1. reduced-density amorphous InGaZnO4 (ρ = 5.53 g cm⁻³), O atom (bonded to 1 In and 2 Ga at 1.83 to 2.14 Å), defect-free, quenched sample 6: r2SCAN with semicore states (remark: such values missed their lab check; a learned potential made the glass) electric quadrupole coupling constant C_Q of the O-17 nucleus 5.14 MHz